First-principles data

indium zinc oxide (amorphous, 2 In per 1 Zn), O atom (bonded to 4 In; 2.71 Å from the defect) at an O vacancy holding two H (charge 0; as two H on metals; the missing O was bonded to 4 In; nearest metals In at 2.1 Å, In at 2.3 Å, In at 2.4 Å, In at 2.8 Å and Zn at 3.7 Å) by HSE06 on r2SCAN geometries (remark: such values missed their lab check; a learned potential made the glass) => ¹⁷O C_Q -2.23 MHz
Mo_2/Si(100)-(2×1) with each dimer capped by one OH and one H, all OH groups lying along one side of the row, lowest-energy structure found, surface reactions included by r2SCAN+rVV10 (remark: this method missed its lab check; may include a change of the surface itself; an atom lies within the surface; the lowest form lies wholly beneath the top layer; it reacts with the surface, and a lower structure may well be missing) => Eb = [n E_adatom/slab − E_cluster/slab − (n − 1) E_slab]/n 0.19 eV, energy per atom relative to the bulk metal 2.17 eV, per-atom atomisation energy of the adsorbed cluster into gas-phase atoms, leaving the clean slab 3.82 eV
a-HfO2 (6.7 F/nm²), O atom (bonded to C, and to Hf of the surface; accepting an H bond from O) of intact adsorbed hexafluoroacetylacetone (enol), θ = 0.84 nm⁻² by r2SCAN ΔSCF on r2SCAN+rVV10 geometries (remark: not checked against measurements; one small patch, and a learned potential made the glass; the surface is metastable, as it has a lower form; a bond of the surface opens) => O 1s CLBE shift referenced to the O bonded to C in the free Hhfac molecule -1.70 eV, initial-state part of the O 1s shift (relative to O bonded to C in gaseous Hhfac) -0.55 eV, final-state relaxation contribution to the O 1s core-level shift, referenced to O bonded to C in the free Hhfac molecule -1.15 eV
pristine (101) facet of anatase TiO2, surface O atom (bonded to 3 Ti, and to Zr of the adsorbate; 0.8 Å below the adsorbate-free surface's top heavy atom) beside intact adsorbed ZrCl4, θ = 0.86 nm⁻² by PBEsol ΔSCF on r2SCAN+rVV10 geometries (remark: its lab check passed, but had no case like this) => O 1s core-level binding energy (CLBE, from the surface's pre-adsorption vacuum level, aligned to one measured peak) 535.78 eV, O 1s binding energy shift relative to the substrate peak 0.11 eV
SiH3SiH2 adsorbed on the Si-terminated NbSi2(10-12) surface pre-covered by 5.2 I nm⁻², lateral cell area: 1.53 nm² by r2SCAN+rVV10//rev-vdW-DF2 (remark: the same calculation in rev-vdW-DF2 missed its lab check on clean surfaces; the layer rearranges into a higher form than its reference, and a lower one may exist) => reaction energy of formation from gaseous SiH4 and gaseous H2 -0.71 eV
bare Ru(0001), band of the wag of H bonded to Ru and Si (the higher in wavenumber of 2 such; one mode per cell) at the reacting site before the step Cl* + SiH3* → SiH3Cl (earlier: SiH3Cl dissociates at its bond to Cl), 1.0 nm² cell by GGA-PBEsol (remark: not checked against measurements) => IIR per cell (E ⊥ surface) 0.7 km/mol
reaction of AlH(CH3)2 with CH3CH2OH to form Al(CH3CH2O)(CH3)2 and H2 in the gas phase by PW6B95-D3(BJ)//ωB97X-D3(BJ) (remark: the same calculation in ωB97M-V missed its lab check on activation energies) => enthalpy of the singlet transition state relative to the separated reactants at 298 K -37.1 kJ/mol
transfer of one hydrogen atom from CH3CH2OH* to the surface, leaving CH3CH2O*, on Mo(110) initially covered with 2.3 Cp rings/nm², lateral cell area: 1.75 nm² by optB88-vdW//rev-vdW-DF2 (remark: the same calculation in rev-vdW-DF2 missed its lab check on clean surfaces' barriers) => Ea from the adsorbed reactant 0.35 eV, reverse activation energy relative to the separately adsorbed products 1.93 eV
monoclinic ZrO2 (P21/c), Mn replacing Zr, total spin moment of 4 μB in the -1 charge state and 5 μB in the -2 charge state by DD-r2SCAN (remark: the host also self-traps holes; such barriers missed their lab check, and real ones can be far lower) => Marcus barrier for valence-band hole capture by the -2 charge state 0.36 eV
Cu2O (Pn-3m), Cu vacancy defect next to a H interstitial defect, charge 0, C3v symmetry, local vibrational mode: the 4th highest of 5, mostly of atoms other than the defect's H, 2-fold degenerate, in a phonon gap by r²SCAN (remark: its lab check passed, but had no case like this; may depend on the cell's size and k-points) => harmonic vibrational frequency 483 cm^-1, harmonic LVM frequency ω after D-for-H substitution at the defect 475 cm^-1
gallium zinc oxide (amorphous, 5 Ga per 1 Zn), O atom (bonded to 3 Ga; 3.03 Å from the defect) at interstitial H (charge -1; as a hydroxyl; nearest metals Ga at 2.4 Å, Ga at 2.5 Å, Ga at 2.6 Å, Ga at 3.1 Å and Ga at 3.2 Å) by r²SCAN (remark: such values missed their lab check; a learned potential made the glass; metals trap two of the electrons; includes a lasting rearrangement of the glass) => ¹⁷O C_Q 4.50 MHz, EFG tensor asymmetry 0.45
indium zinc oxide (amorphous, 1 In per 1 Zn), O atom (bonded to 2 In and 1 Zn; to 3 In and 1 Zn without the defect; 3.30 Å from the defect) at an O vacancy (charge 0; the missing O was bonded to 1 In and 3 Zn; nearest metals In at 1.5 Å, Zn at 1.9 Å, Zn at 2.2 Å, Zn at 2.9 Å and Zn at 3.3 Å) by HSE06 on r2SCAN geometries (remark: such values missed their lab check; a learned potential made the glass; the sign means little, as η is near 1) => ¹⁷O C_Q -3.43 MHz
Si2N2O (Cmc21), B replacing Si next to an O vacancy defect, lowest-energy structure taken separately for each charge by HSE (remark: not checked against measurements) => defect relaxation volume in charge state -1 at EF = E_VBM -3.5 Å3, relaxation volume for q = -1, EF at the CBM -12.8 Å3, ∂E^f/∂ε_biax, (001) plane, tensile ε > 0, q = -1, EF = VBM 2 meV/%, ∂E_form/∂ε for [100] uniaxial loading with free lateral relaxation, tensile strain positive, charge -1, Fermi energy at the VBM -47 meV/%
amorphous HfO2 on monolayer WSe2, O atom (bonded to 3 Hf at 2.00 to 2.20 Å; 1.1 Å from the defect's centre; 3.4 Å into the amorphous HfO2 from the interface) at an O vacancy (charge +2; 4.2 Å into the amorphous HfO2 from the interface) in a stack by HSE06 on HSE06+D3(BJ) geometries (remark: one small model of the interface; atoms move off their sites) => IAO partial charge on O in the ground state -0.77 e
alpha-Al2O3 (R-3c), Hf migration by the interstitial mechanism, path: the lowest for long-range travel along one line, charge +2 by r²SCAN (remark: not checked against measurements) => minimum eigenvalue of ΔPij = Pij(saddle) − ⟨Pij(ground state)⟩, averaged over orientations, P being the elastic dipole tensor (positive for expansion) -11.4 eV, intermediate principal value of the saddle-point elastic dipole tensor relative to the orientation-averaged ground state (positive = expansive) 1.7 eV, maximum eigenvalue of the elastic dipole difference P_saddle − ⟨Pgs⟩, with ⟨ ⟩ the average over orientations (positive = expansive) 12.1 eV
gas-phase dissociative ionization e⁻ + Co(CO)(NO)(py) → Co(CO)(py)⁺ + NO + 2 e⁻, py: pyridine by B2GP-PLYP-D3(BJ)//ωB97X-D3(BJ) (remark: not checked against measurements; the double hybrid and the other functionals disagree) => 0 K thermochemical threshold energy 6.33 eV
amorphous In-Ga-Zn oxide (In:Ga:Zn = 1:2:1), O atom (bonded to 1 In, 2 Ga and 1 Zn; 3.65 Å from the defect) at an O vacancy (charge +2; the missing O was bonded to 1 In and 2 Zn; nearest metals Zn at 2.0 Å, In at 2.0 Å, Zn at 2.1 Å, Ga at 3.5 Å and In at 3.7 Å) by r²SCAN (remark: such values missed their lab check; a learned potential made the glass; includes a lasting rearrangement of the glass) => ¹⁷O C_Q -2.53 MHz, EFG tensor asymmetry 0.85
NH3-facilitated water attack on cluster-modeled SiGe (SiH(OH)2-GeH3) with Si-Ge bond rupture in an aqueous medium, 3 additional explicit water molecules, 1 M etchant, associative mechanism by ωB97M-V/SMD//B3LYP-D4 (remark: this method missed its lab check) => ΔE_elec of the product complex vs. separated reactants -137.8 kJ/mol
a-HfO2 and a-SiO2 between two TiN(001) electrodes (+1.7 O/nm²), Ti atom (bonded to 6 N at 1.72 to 2.54 Å; bonded to the added N; 0.4 Å outside the electrode's outer plane against the amorphous SiO2) at N on O's site (2.1 Å into the amorphous SiO2 from the electrode's outer plane) in a stack by PBEsol ΔSCF on r2SCAN geometries (remark: atoms' shifts narrowly missed their lab check; one small model of the interface; the stack has a lower, rebuilt form) => Ti 2p chemical shift relative to the same atom in the absence of the defect -0.77 eV, Ti 2p binding-energy shift excluding final-state screening, vs. the same atom with no defect -1.33 eV, core-hole screening contribution to the Ti 2p shift with respect to the same atom in the absence of the defect 0.56 eV
bcc W(001)/O/bcc W(001) junction with 3.3 O atoms per nm², from bottom to top, no twist between close-packed directions by r²SCAN (remark: an idealized interface) => average QTAIM (Bader) charge of the interlayer O atoms -1.23 e, smallest distance between an oxygen atom and any tungsten atom 2.04 Å
isolated Fe adatom at the A step of stepped Ir(111) (square microfacet) by transition-state theory on RPBE with r2SCAN+rVV10's prefactor (remark: the same calculation in r2SCAN+rVV10 missed its lab check on barriers) => rate constant k(25 °C) per path for descent of the step by hopping 1.3e+06 s⁻¹, rate constant k(100 °C) per path for descent of the step by hopping 2.4e+07 s⁻¹, rate constant k(250 °C) per path for descent of the step by hopping 6.9e+08 s⁻¹, rate constant k(400 °C) per path for descent of the step by hopping 4.4e+09 s⁻¹
the gas-phase ligand exchange RuCl4 + AlI3 → RuCl3I + AlClI2 by ωB97X-D3(BJ) (remark: a ground state's spin is unsure) => length of the new ruthenium–iodine bond in the first reaction product 2.47 Å, Mayer bond index for the Ru-I bond formed in the first product 1.24, Hirshfeld stockholder charge on the first product's ruthenium atom 0.44 e
α-cristobalite SiO2(101) surface with 4.9 single silanol groups per nm², Sb atom (in C4H9O2Sb; bonded to 2 O, and to O of the surface) of the adsorbed product of the step O-Sb(OEt)2* + H → O-Sb(OEt)(OCHMe)* + H2 (earlier: Sb(OEt)3 binds at O-H and loses OEt as EtOH), θ = 0.61 nm⁻² by r2SCAN ΔSCF on r2SCAN+rVV10 geometries (remark: not checked against measurements; the product may have lower forms) => initial-state part of the Sb 3d5/2 shift (relative to Sb bonded to 3 O in gaseous Sb(OEt)3) 0.93 eV
NO on the bare (110) surface of rutile SnO2, 0.78 intact molecules per nm² by r2SCAN+rVV10 (remark: a self-trapped state could be lower; the gap nearly closes, so it's sensitive to the cell and method) => net Bader charge of the adsorbate 0.30 e, vacuum level shift upon adsorption -0.87 eV, adsorbate magnetic moment, Hirshfeld spin analysis, magnitude 0.01 μ_B